Calculated properties

r2SCAN+D4 predicts that ZrLiSb in #129 has a shear modulus G of 44 GPa and a modulus of elasticity in tension of 110 GPa.

DFT-r2SCAN gives RhNiGe4 in #123 a shear modulus G of 31 GPa and a modulus of elasticity in tension of 87 GPa.

r2SCAN+rVV10 gives SnGaMg2 in #38 a shear modulus G of 24 GPa and a modulus of elasticity in tension of 62 GPa.

DFT-r2SCAN gives TaZr2C3 in #12 a shear modulus G of 200 GPa and a modulus of elasticity in tension of 481 GPa.

r2SCAN+rVV10 gives ordered Hg0.8Zn0.2Te in #160 a shear modulus G of 15 GPa and a modulus of elasticity in tension of 39 GPa.

DFT-r2SCAN gives pyrite-type gold diantimonide a shear modulus G of 30 GPa and a modulus of elasticity in tension of 79 GPa.

DFT-r2SCAN gives Mo4Ti in #87 a shear modulus G of 94 GPa and a modulus of elasticity in tension of 248 GPa.

DFT-r2SCAN predicts that Sc3SiC3 in #63 has a shear modulus G of 98 GPa and a modulus of elasticity in tension of 242 GPa.

DFT-r2SCAN gives Ag2GeS3 in #9 a shear modulus G of 16 GPa and a modulus of elasticity in tension of 41 GPa.

r2SCAN+rVV10 predicts that sulfur trioxide in #14 has a shear modulus G of 11 GPa and a modulus of elasticity in tension of 28 GPa.

DFT-r2SCAN gives Al9Pt3Ca2 in #63 a shear modulus G of 86 GPa and a modulus of elasticity in tension of 207 GPa.

DFT-r2SCAN predicts that ZrUC2 in #166 has a shear modulus G of 118 GPa and a modulus of elasticity in tension of 287 GPa.

r2SCAN+rVV10 gives ThBa3S7 in #44 a shear modulus G of 24 GPa and a modulus of elasticity in tension of 62 GPa.

DFT-r2SCAN predicts that Fe6MnSi in #65 has a shear modulus G of 70 GPa and a modulus of elasticity in tension of 183 GPa.

DFT-r2SCAN predicts that Ga2V4N in #141 has a shear modulus G of 90 GPa and a modulus of elasticity in tension of 226 GPa.

DFT-r2SCAN predicts that Nd6Zn5 in Immm has a shear modulus G of 24 GPa and a modulus of elasticity in tension of 61 GPa.

r2SCAN+rVV10 predicts that Y2MoO12Se3 in #2 has a shear modulus G of 43 GPa and a modulus of elasticity in tension of 112 GPa.

r2SCAN+D4 gives CdBiO2Cl in #11 a shear modulus G of 20 GPa and a modulus of elasticity in tension of 55 GPa.

r2SCAN+rVV10 predicts that TlSnSe3 in P-1 has a shear modulus G of 9 GPa and a modulus of elasticity in tension of 24 GPa.

r2SCAN+rVV10 predicts that InMg2AgS4 in #8 has a shear modulus G of 16 GPa and a modulus of elasticity in tension of 45 GPa.

DFT-r2SCAN predicts that Ta4SrO6 in #123 has a shear modulus G of 129 GPa and a modulus of elasticity in tension of 323 GPa.

DFT-r2SCAN gives Al4GaAgS8 in #111 a shear modulus G of 22 GPa and a modulus of elasticity in tension of 57 GPa.

DFT-r2SCAN gives Sc3TiPd4 in P4/mmm a shear modulus G of 38 GPa and a modulus of elasticity in tension of 103 GPa.

DFT-r2SCAN predicts that Y2Sr2O5 in #55 has a shear modulus G of 35 GPa and a modulus of elasticity in tension of 93 GPa.

DFT-r2SCAN predicts that Tl6IO12 in #148 has a shear modulus G of 39 GPa and a modulus of elasticity in tension of 107 GPa.

r2SCAN+rVV10 predicts that Ni2Ti4As3 in #11 has a shear modulus G of 77 GPa and a modulus of elasticity in tension of 201 GPa.

r2SCAN+U predicts that V2CoSrBa2F14 in #15 has a shear modulus G of 26 GPa and a modulus of elasticity in tension of 68 GPa.

r2SCAN+U predicts that FeLaCaSbO6 in #1 has a shear modulus G of 58 GPa and a modulus of elasticity in tension of 154 GPa.

r2SCAN+U gives orthorhombic CrVO4 in Cmcm a shear modulus G of 63 GPa and a modulus of elasticity in tension of 159 GPa.

r2SCAN+rVV10 predicts that Pd8Ge in #139 has a shear modulus G of 34 GPa and a modulus of elasticity in tension of 97 GPa.

r2SCAN+U gives ZnCuSrF7 in #14 a shear modulus G of 26 GPa and a modulus of elasticity in tension of 69 GPa.

r2SCAN+U gives ordered Ca7Cd0.5Zn0.5O8 in #47 a shear modulus G of 79 GPa and a modulus of elasticity in tension of 195 GPa.